Calculated properties

Formula; Symmetry; Case; Theory; Energy of formation [eV]
NbPtAl; P6_3/mmc; neutral point defect V_Pt, Pt-rich; r²SCAN; 3.0